Simulation summary

PBE+D3(BJ) gives HfF₂I₂ (Cmmm) (1.5 GPa) a lowest optical phonon at the zone centre (negative if imaginary) of 35.61 cm⁻¹. SevenNet-0 (machine-learned potential) predicts that CsKH₆PbO₆ (R3) has a lowest optical phonon at the zone centre (negative if imaginary) of 54.68 cm⁻¹. PET-OMat-S (machine-learned potential) predicts that PdCoGeSi (Pmn2₁) has a lowest optical phonon at the zone centre (negative if imaginary) of 97.74 cm⁻¹. PET-OMat-S (machine-learned potential) predicts that Ba₂HfVS₆ (P3̄m1) has a lowest optical phonon at the zone centre (negative if imaginary) of -50.16 cm⁻¹. GGA-PBE gives RbCl (Pm-3m) (+3.6% uniaxial strain along [110]) a lowest optical phonon at the zone centre (negative if imaginary) of 60.63 cm⁻¹ and a mean electronic relative permittivity of 2.567. In the lab, unstrained RbCl (Fm-3m) shows an electronic permittivity of 2.18 (square of refractive index). LDA predicts that In₂PAs (P4̄m2) has a lowest optical phonon at the zone centre (negative if imaginary) of 56.83 cm⁻¹. MACE-MPA-0 (machine-learned potential) gives Pt₂ZnAg (P4/mmm) (-3% biaxial strain parallel to (001)) a lowest optical phonon at the zone centre (negative if imaginary) of 88.79 cm⁻¹. LDA predicts that 2H-WSe₂ (P6₃/mmc) has a lowest optical phonon at the zone centre (negative if imaginary) of 25.86 cm⁻¹. MACE-MPA-0 (machine-learned potential) predicts that SiGe3 (P-6m2) (-1% uniaxial strain along [1-100]) has a lowest optical phonon at the zone centre (negative if imaginary) of 59.09 cm⁻¹. r²SCAN predicts that Cs₂TeCl₆ (Fm3̄m) (at the lattice parameters of Rb₂TeCl₆) has a lowest optical phonon at the zone centre (negative if imaginary) of 54.60 cm⁻¹. PET-OMAD-S (machine-learned potential) predicts that Mo₆AgPt (Pm3̄) has a lowest optical phonon at the zone centre (negative if imaginary) of 88.27 cm⁻¹. GGA-PBEsol predicts that BaPbP (P6̄m2) has a lowest optical phonon at the zone centre (negative if imaginary) of 62.30 cm⁻¹. GGA-PBEsol gives ZrSi₅Ge₆ (C2) a lowest optical phonon at the zone centre (negative if imaginary) of 38.66 cm⁻¹. GFN1-xTB (tight binding) predicts that Ga₄Al₂P₃As₃ (P3m1) has a lowest optical phonon at the zone centre (negative if imaginary) of 38.25 cm⁻¹. EAM (force field) gives beta-NiAl (-1.6% biaxial strain parallel to (110)) a lowest optical phonon at the zone centre (negative if imaginary) of 318.8 cm⁻¹. GGA-PBE gives CoAgZn2 (P4/mmm) (+1% biaxial strain in the (001) plane) a lowest optical phonon at the zone centre (negative if imaginary) of 94.03 cm⁻¹. PET-MAD-S 1.6 (machine-learned potential) predicts that InGaP₂ (P3m1) has a lowest optical phonon at the zone centre (negative if imaginary) of 66.93 cm⁻¹. vdW-DF-cx gives NaTaS₃ (R3c) a lowest optical phonon at the zone centre (negative if imaginary) of -43.68 cm⁻¹. GGA-PBE gives SnGe (P6₃mc) (uniaxially strained by +0.8% along [112̄0]) a lowest optical phonon at the zone centre (negative if imaginary) of 37.63 cm⁻¹. PET-MAD-S 1.6 (machine-learned potential) predicts that wurtzite SiGe (P63mc) has a lowest optical phonon at the zone centre (negative if imaginary) of 81.46 cm⁻¹. SevenNet-l3i5 (machine-learned potential) gives PbCd2S3 (Cmmm) a lowest optical phonon at the zone centre (negative if imaginary) of -102.8 cm⁻¹. PET-OMat-S (machine-learned potential) predicts that CoPtFe (P3m1) has a lowest optical phonon at the zone centre (negative if imaginary) of 68.59 cm⁻¹. LDA gives Ga₇AlSb₈ (Pmm2) a lowest optical phonon at the zone centre (negative if imaginary) of 40.23 cm⁻¹. PET-OMat-S (machine-learned potential) predicts that In₂Al₂SbAs₃ (R3m) has a lowest optical phonon at the zone centre (negative if imaginary) of 31.82 cm⁻¹. GGA-PBEsol predicts that InGa₂YN₄ (P4̄2m) has a lowest optical phonon at the zone centre (negative if imaginary) of 128.2 cm⁻¹ and a mean electronic relative permittivity of 7.286. PET-MAD-S 1.6+D3(BJ) (machine-learned potential) gives CsAu3SbCl (P3m1) (remark: doubtful: it relaxed to a cell whose proportions differ from the given one's by over 8%) a lowest optical phonon at the zone centre (negative if imaginary) of 25.42 cm⁻¹. GGA-PBEsol predicts that B₃AlIn₂N₆ (P31m) (remark: doubtful) has a lowest optical phonon at the zone centre (negative if imaginary) of -35.70 cm⁻¹. PET-OMat-S (machine-learned potential) gives MnTaNbO₆ (P4₂nm) a lowest optical phonon at the zone centre (negative if imaginary) of -44.50 cm⁻¹. SevenNet-0 (machine-learned potential) gives ScZn₂ (P6/mmm) (3 GPa) a lowest optical phonon at the zone centre (negative if imaginary) of 72.96 cm⁻¹. GGA-PBEsol gives CdZn2S2Se (I-4m2) (+2% uniaxial strain along [100]) a lowest optical phonon at the zone centre (negative if imaginary) of 60.54 cm⁻¹. GGA-PBE predicts that GaAlPSb (Pmm2) has a lowest optical phonon at the zone centre (negative if imaginary) of 75.85 cm⁻¹. GGA-PBE gives Ti₂AlC MAX phase (P6₃/mmc) (6 GPa) a lowest optical phonon at the zone centre (negative if imaginary) of 101.8 cm⁻¹.